Calculated properties

| compound | system | functional | remark | result |
|---|---|---|---|---|
| an adlayer of atomic O on Si/Ti-terminated C54-TiSi2(131) (axes a < b < c) | 1.11 nm² cell | rev-vdW-DF2 | not checked against measurements; the surface itself rearranges; lies above a mixture of thinner and denser layers in rev-vdW-DF2 | E_f per adsorbate at 13.6 nm⁻² (average, referenced to O₂(g)) -3.87 eV |
| an adlayer of SiH3 on Si-terminated hexagonal MoSi2(10-11) | 1.07 nm² cell | optB88-vdW//rev-vdW-DF2 | not checked against measurements; at best metastable in rev-vdW-DF2 | mean formation energy per adsorbate at 4.7 per nm², against SiH₄(g) and H₂(g) -0.44 eV; mean formation energy per adsorbate at 5.6 per nm², against SiH₄(g) and H₂(g) -0.41 eV; mean formation energy per adsorbate at 6.6 per nm², against SiH₄(g) and H₂(g) -0.31 eV |
| CH₃C overlayer on W(110) | slab area 1.14 × 10⁻¹⁴ cm² per cell | rev-vdW-DF2 | - | mean formation energy per adsorbate at 10.5 per nm², against CH₄(g) and H₂(g) 1.21 eV |
| (CH₃)₃CN overlayer on Mo(110) | slab area 1.75 × 10⁻¹⁴ cm² per cell | optB88-vdW//rev-vdW-DF2 | not checked against measurements | adsorbate formation energy, averaged over all adsorbates at 0.6/nm², with respect to CH₄(g), NH₃(g) and H₂(g) 0.59 eV; adsorbate formation energy, averaged over all adsorbates at 1.1/nm², with respect to CH₄(g), NH₃(g) and H₂(g) 0.54 eV; adsorbate formation energy, averaged over all adsorbates at 1.7/nm², with respect to CH₄(g), NH₃(g) and H₂(g) 0.53 eV; adsorbate formation energy, averaged over all adsorbates at 2.3/nm², with respect to CH₄(g), NH₃(g) and H₂(g) 0.51 eV; adsorbate formation energy, averaged over all adsorbates at 2.9/nm², with respect to CH₄(g), NH₃(g) and H₂(g) 0.65 eV; adsorbate formation energy, averaged over all adsorbates at 3.4/nm², with respect to CH₄(g), NH₃(g) and H₂(g) 0.85 eV |
| adlayer of acac on Al-terminated θ-CuAl2(001) | 1.46 nm² cell, acac: acetylacetonate | rev-vdW-DF2 | not checked against measurements; the surface itself rearranges | adsorbate formation energy, averaged over all adsorbates at 1.4/nm², with respect to CH₄(g), H₂O(g) and H₂(g) 2.46 eV; adsorbate formation energy, averaged over all adsorbates at 2.7/nm², with respect to CH₄(g), H₂O(g) and H₂(g) 2.46 eV; adsorbate formation energy, averaged over all adsorbates at 3.4/nm², with respect to CH₄(g), H₂O(g) and H₂(g) 2.91 eV; adsorbate formation energy, averaged over all adsorbates at 4.1/nm², with respect to CH₄(g), H₂O(g) and H₂(g) 3.40 eV |
| CH₃O overlayer on Ir(111) | slab area 1.03 × 10⁻¹⁴ cm² per cell | rev-vdW-DF2 | - | adsorbate formation energy, averaged over all adsorbates at 8.7/nm², with respect to CH₄(g), H₂O(g) and H₂(g) 1.29 eV; adsorbate formation energy, averaged over all adsorbates at 9.7/nm², with respect to CH₄(g), H₂O(g) and H₂(g) 1.43 eV; adsorbate formation energy, averaged over all adsorbates at 10.7/nm², with respect to CH₄(g), H₂O(g) and H₂(g) 1.57 eV |
| an adlayer of atomic N on Al/Ni-terminated NiAl(110) | 0.94 nm² cell | optB88-vdW//rev-vdW-DF2 | not checked against measurements; lies above a mixture of thinner and denser layers in rev-vdW-DF2 | E_f per adsorbate at 4.3 nm⁻² (average, referenced to N₂(g)) -0.16 eV |
| cyclopentadienyl (Cp) adlayer on Ru(0001) | slab area 1.02 × 10⁻¹⁴ cm² per cell | r2SCAN+rVV10//rev-vdW-DF2 | not checked against measurements | mean formation energy per adsorbate at 1.0 per nm², against CH₄(g) and H₂(g) 4.03 eV; mean formation energy per adsorbate at 2.0 per nm², against CH₄(g) and H₂(g) 4.11 eV; mean formation energy per adsorbate at 2.9 per nm², against CH₄(g) and H₂(g) 4.33 eV; mean formation energy per adsorbate at 3.9 per nm², against CH₄(g) and H₂(g) 4.55 eV |
| adlayer of Me-amd on Ni-terminated δ-Ni2Si(100) (axes b < a < c) | 1.05 nm² cell, Me-amd: N,N'-dimethylacetamidinate | optB88-vdW//rev-vdW-DF2 | not checked against measurements; the surface itself rearranges; a forced packing, past saturation | adsorbate formation energy, averaged over all adsorbates at 4.8/nm², with respect to CH₄(g), NH₃(g) and H₂(g) 4.09 eV |
| an adlayer of CHC on Rh(111) | 1.01 nm² cell | RPBE//rev-vdW-DF2 | the surface itself rearranges | mean formation energy per adsorbate at 9.9 per nm², against CH₄(g) and H₂(g) 4.26 eV |
| adlayer of Cp on Si-terminated TiSi(210) (axes b < c < a) | slab area 0.97 × 10⁻¹⁴ cm² per cell | rev-vdW-DF2 | not checked against measurements; a forced packing, past saturation | mean formation energy per adsorbate at 5.1 per nm², against CH₄(g) and H₂(g) 5.93 eV |
| layer of F adatoms on the (110) surface of CoSi₂ with mixed Co-Si termination | slab area 1.21 × 10⁻¹⁴ cm² per cell | optB88-vdW//rev-vdW-DF2 | not checked against measurements; the surface itself rearranges | E_f per adsorbate at 9.9 nm⁻² (average, referenced to F₂(g)) -3.84 eV; E_f per adsorbate at 13.2 nm⁻² (average, referenced to F₂(g)) -3.76 eV |
| N(CH₃)₂(ads) on CoSi(100), mixed Co–Si termination | slab area 1.17 × 10⁻¹⁴ cm² per cell | optB88-vdW//rev-vdW-DF2 | not checked against measurements | adsorbate formation energy, averaged over all adsorbates at 0.9/nm², with respect to CH₄(g), NH₃(g) and H₂(g) 0.69 eV; adsorbate formation energy, averaged over all adsorbates at 1.7/nm², with respect to CH₄(g), NH₃(g) and H₂(g) 0.70 eV; adsorbate formation energy, averaged over all adsorbates at 2.6/nm², with respect to CH₄(g), NH₃(g) and H₂(g) 0.75 eV; adsorbate formation energy, averaged over all adsorbates at 3.4/nm², with respect to CH₄(g), NH₃(g) and H₂(g) 0.81 eV; adsorbate formation energy, averaged over all adsorbates at 4.3/nm², with respect to CH₄(g), NH₃(g) and H₂(g) 0.91 eV; adsorbate formation energy, averaged over all adsorbates at 5.1/nm², with respect to CH₄(g), NH₃(g) and H₂(g) 1.18 eV |
| Co(0001) bearing an EtCp adlayer | slab area 1.33 × 10⁻¹⁴ cm² per cell | optB88-vdW//rev-vdW-DF2 | not checked against measurements | mean formation energy per adsorbate at 0.8 per nm², against CH₄(g) and H₂(g) 5.41 eV; mean formation energy per adsorbate at 1.5 per nm², against CH₄(g) and H₂(g) 5.47 eV; mean formation energy per adsorbate at 2.3 per nm², against CH₄(g) and H₂(g) 5.46 eV; mean formation energy per adsorbate at 3.0 per nm², against CH₄(g) and H₂(g) 5.66 eV; mean formation energy per adsorbate at 3.8 per nm², against CH₄(g) and H₂(g) 6.17 eV |
| adsorbed layer of tantalum atoms on the N termination of epsilon-TaN(101̄1) | slab area 1.12 × 10⁻¹⁴ cm² per cell | optB88-vdW//rev-vdW-DF2 | not checked against measurements; at best metastable in rev-vdW-DF2 | E_f per adsorbate at 15.2 nm⁻² (average, referenced to bulk Ta) 0.53 eV; E_f per adsorbate at 16.1 nm⁻² (average, referenced to bulk Ta) 0.75 eV |
| CN(ads) on Ti₅Si₃(0001), mixed Si–Ti termination | slab area 1.44 × 10⁻¹⁴ cm² per cell | r2SCAN+rVV10//rev-vdW-DF2 | not checked against measurements; the surface itself rearranges; at best metastable in rev-vdW-DF2; lies above a mixture of thinner and denser layers in rev-vdW-DF2; run without spin, with rev-vdW-DF2's change with spin added | adsorbate formation energy, averaged over all adsorbates at 10.4/nm², with respect to CH₄(g), NH₃(g) and H₂(g) 2.42 eV |